transition-state theory on HSE06-D3(BJ)//r2SCAN+rVV10 run on OH-terminated α-cristobalite SiO2(101) with 4.9 OH nm⁻² as single silanols, reaction OH* + AcOH → OAc* + H2O (surface group's replacement), 1.63 nm² cell (remark: not checked against measurements) finished: decadic logarithm of the rate of passage over the barrier (s⁻¹ per empty site) starting from gas at 1 Torr and 100 °C = -5.0, decadic logarithm of the rate of passage over the barrier (s⁻¹ per empty site) starting from gas at 1 Torr and 200 °C = -3.9, decadic logarithm of the rate of passage over the barrier (s⁻¹ per empty site) starting from gas at 1 Torr and 300 °C = -3.1, decadic logarithm of the rate of passage over the barrier (s⁻¹ per empty site) starting from gas at 1 Torr and 400 °C = -2.6, log10 k for the surface reaction of the adsorbed reactant (k in s⁻¹, 100 °C) = -4.9, log10 k for the surface reaction of the adsorbed reactant (k in s⁻¹, 200 °C) = -1.3